Calculated properties

CCSD(T)//ωB97X-D3(BJ) run on the gas-phase dissociative electron attachment e⁻ + RhF(OH) → Rh(OH) + F⁻ (remark: not checked against measurements) finished: thermochemical threshold at 0 K = 1.09 eV